compound; case; theory; remark; thermochemical threshold energy at 0 K [eV]
ion-pair production in the gas phase (e + AlH(NH2) → Al(NH2)⁺ + H⁻ + e); -; ωB97M-V//ωB97X-D3(BJ); not checked against measurements; 9.33
ion-pair production in the gas phase (e + OsO3F2 → OsO2F2⁺ + O⁻ + e); -; PBE0-D3(BJ)//ωB97X-D3(BJ); not checked against measurements; 12.43
gas-phase dissociative ionization e⁻ + Ru(C6H6)(cod) → Ru(C6H6) + cod⁺ + 2 e⁻; cod: 1,5-cyclooctadiene; ωB97M-V//ωB97X-D3(BJ); "not checked against measurements; the double hybrid and the other functionals disagree"; 12.02
dissociative electron attachment to gas-phase SbOBr yielding SbO⁻ + Br; -; r2SCAN-D4//ωB97X-D3(BJ); not checked against measurements; 1.33
the gas-phase dissociative electron attachment e⁻ + InMe2(iBu) → InMe2⁻ + iBu; -; r2SCAN-D4//ωB97X-D3(BJ); not checked against measurements; 1.11
the gas-phase dissociative ionization e⁻ + GaMe2(OAc) → GaMe2 + OAc⁺ (rearranged) + 2 e⁻; -; r2SCAN-D4//ωB97X-D3(BJ); not checked against measurements; 12.69
Mo⁺ + O + 2e⁻ channel of gas-phase MoO electron ionization; -; PBE0-D3(BJ)//ωB97X-D3(BJ); not checked against measurements; 12.24
gas-phase dissociative ionization e⁻ + Si(iPr)3 → Si(iPr)2 + iPr⁺ + 2 e⁻; -; ωB97M-V//ωB97X-D3(BJ); not checked against measurements; 9.47
dissociative electron attachment to gas-phase GeHFCl yielding GeHCl⁻ + F; -; r2SCAN-D4//ωB97X-D3(BJ); not checked against measurements; 2.59
the gas-phase ion-pair formation e⁻ + B(vinyl)Cl2 → B(vinyl)Cl⁺ + Cl⁻ + e⁻; -; r2SCAN-D4//ωB97X-D3(BJ); not checked against measurements; 8.29
the gas-phase dissociative electron attachment e⁻ + SnH2(thf) → SnH(thf) + H⁻; thf: tetrahydrofuran; r2SCAN-D4//ωB97X-D3(BJ); not checked against measurements; 2.02
SiH3⁻ formation from gaseous Si3H8 by electron-induced ion-pair dissociation, leaving Si2H5⁺; -; CCSD(T)//ωB97X-D3(BJ); not checked against measurements; 9.45
gas-phase ion-pair formation e⁻ + PMe2(NHtBu) → PMe2⁻ + NHtBu⁺ (rearranged) + e⁻; -; r2SCAN-D4//ωB97X-D3(BJ); not checked against measurements; 7.50
the gas-phase ion-pair formation e⁻ + GeCl2(OMe) → GeCl(OMe)⁺ + Cl⁻ + e⁻; -; ωB97M-V//ωB97X-D3(BJ); not checked against measurements; 7.89
the gas-phase dissociative electron attachment e⁻ + ZnCl(OCH2CF3) → Zn(OCH2CF3)⁻ + Cl; -; ωB97M-V//ωB97X-D3(BJ); not checked against measurements; 2.37
electron-induced cleavage of a free SiOCl(OH) molecule into neutral SiOCl, the OH⁺ fragment ion and 2 outgoing electrons; -; CCSD(T)//ωB97X-D3(BJ); not checked against measurements; 18.20
ion-pair production in the gas phase (e + GaCl(NH3) → Ga(NH3)⁺ + Cl⁻ + e); -; B2GP-PLYP-D3(BJ)//ωB97X-D3(BJ); not checked against measurements; 6.20
the gas-phase ion-pair formation e⁻ + Ta(NtBu)Br2 → Ta(NtBu)Br⁺ + Br⁻ + e⁻; -; ωB97M-V//ωB97X-D3(BJ); not checked against measurements; 8.25
gas-phase reaction e + AgCl(PH3) → Ag(PH3) + Cl⁺ + 2e; -; CCSD(T)//ωB97X-D3(BJ); not checked against measurements; 17.21
the gas-phase ion-pair formation e⁻ + C6F14 → n-C4F9⁺ + C2F5⁻ + e⁻; parent molecule: perfluorohexane; r2SCAN-D4//ωB97X-D3(BJ); not checked against measurements; 10.64
gas-phase dissociative ionization e⁻ + Si(O)MeCl → SiOCl⁺ + CH3 + 2 e⁻; -; ωB97M-V//ωB97X-D3(BJ); not checked against measurements; 12.97
gas-phase dissociative electron attachment e⁻ + HfCp2(OH)2 → HfCp(OH)2 + Cp⁻; -; r2SCAN-D4//ωB97X-D3(BJ); not checked against measurements; 1.82
gas-phase ion-pair formation e⁻ + MoO2Cl(OMe) → MoOCl(OMe)⁺ + O⁻ + e⁻; -; CCSD(T)//ωB97X-D3(BJ); "not checked against measurements; some of this molecule's thresholds have a large triples correction"; 13.17
gas-phase electron-impact dissociative ionization e + PFCl → PCl⁺ + F + 2e; -; PBE0-D3(BJ)//ωB97X-D3(BJ); not checked against measurements; 14.02